Simulation summary

According to r²SCAN, Sc3IrSi3 (Pnma) has a principal EFG component Vzz at the Ir site of 5.59 ×10²¹ V/m², an Ir quadrupolar asymmetry parameter ηQ of 0.60, an abs(CQ) for Ir of 110 MHz and a frequency of the uppermost Ir NQR line of 58.4 MHz.
According to r²SCAN, marcasite-type OsP2 (Pnnm) has a principal EFG component Vzz at the Os site of 42.5 ×10²¹ V/m², an Os quadrupolar asymmetry parameter ηQ of 0.65, an abs(CQ) for Os of 884 MHz and a frequency of the uppermost Os NQR line of 472 MHz.
According to r²SCAN, Ti3IrSe6 (R-3, #148) has a principal EFG component Vzz at the Ir site of -0.30 ×10²¹ V/m², an Ir quadrupolar asymmetry parameter ηQ of 0.00, an abs(CQ) for Ir of 5.99 MHz and a frequency of the uppermost Ir NQR line of 3.00 MHz.
According to r2SCAN+rVV10, platinum ditelluride (PtTe2) (P63mc, #186) has a principal EFG component Vzz at the Pt site of 8.79 ×10²¹ V/m² and a Pt quadrupolar asymmetry parameter ηQ of 0.00.
According to r²SCAN, Y6NiPt (Pmc21, #26) has a principal EFG component Vzz at the Pt site of 35.5 ×10²¹ V/m² and a Pt quadrupolar asymmetry parameter ηQ of 0.52.
At the r²SCAN level, Sr2AuZn2 (Amm2) shows a principal EFG component Vzz at the Au site of 26.5 ×10²¹ V/m², an Au quadrupolar asymmetry parameter ηQ of 0.57, an abs(CQ) for Au of 351 MHz and a frequency of the uppermost Au NQR line of 185 MHz.
At the r²SCAN level, CaNiAu (Imma, #74) shows a principal EFG component Vzz at the Au site of -29.7 ×10²¹ V/m², an Au quadrupolar asymmetry parameter ηQ of 0.00, an abs(CQ) for Au of 393 MHz and a frequency of the uppermost Au NQR line of 197 MHz.
According to r2SCAN+rVV10, Ba3Te (R-3m, #166) has a principal EFG component Vzz at the Te site of 3.97 ×10²¹ V/m² and a Te quadrupolar asymmetry parameter ηQ of 0.03.
At the r²SCAN level, Zr4RhPt (I422, #97) shows a principal EFG component Vzz at the Pt site of -15.7 ×10²¹ V/m² and a Pt quadrupolar asymmetry parameter ηQ of 0.00.
At the r²SCAN level, NbIr2Zn (I4/mmm, #139) shows a principal EFG component Vzz at the Ir site of 10.4 ×10²¹ V/m² and an Ir quadrupolar asymmetry parameter ηQ of 0.00.
At the r2SCAN+U level, HgMn3O7 (R-3, #148) shows a principal EFG component Vzz at the Hg site of -26.5 ×10²¹ V/m², a Hg quadrupolar asymmetry parameter ηQ of 0.00, an abs(CQ) for Hg of 248 MHz, a frequency of the uppermost Hg NQR line of 124 MHz and a principal EFG component Vzz at the Mn site of 1.73 ×10²¹ V/m².
According to r2SCAN+rVV10, HgSn4Br8 (C2/m, #12) has a principal EFG component Vzz at the Hg site of -3.12 ×10²¹ V/m², a Hg quadrupolar asymmetry parameter ηQ of 0.71, an abs(CQ) for Hg of 29.2 MHz and a frequency of the uppermost Hg NQR line of 15.8 MHz.
At the r²SCAN level, NiAuAl4 (P4/mmm, #123) shows a principal EFG component Vzz at the Au site of -16.6 ×10²¹ V/m², an Au quadrupolar asymmetry parameter ηQ of 0.00, an abs(CQ) for Au of 220 MHz and a frequency of the uppermost Au NQR line of 110 MHz.
According to r²SCAN, Hg3(PO4)Cl (P213, #198) has a principal EFG component Vzz at the Hg site of -25.6 ×10²¹ V/m², a Hg quadrupolar asymmetry parameter ηQ of 0.53, an abs(CQ) for Hg of 239 MHz and a frequency of the uppermost Hg NQR line of 125 MHz.
According to r²SCAN, V2CoPt2 (C2/m, #12) has a principal EFG component Vzz at the Pt site of -3.81 ×10²¹ V/m² and a Pt quadrupolar asymmetry parameter ηQ of 0.40.
At the r2SCAN+rVV10 level, CsAgHgTe2 (C2/m, #12) shows a principal EFG component Vzz at the Hg site of 29.9 ×10²¹ V/m², a Hg quadrupolar asymmetry parameter ηQ of 0.38, an abs(CQ) for Hg of 280 MHz and a frequency of the uppermost Hg NQR line of 143 MHz.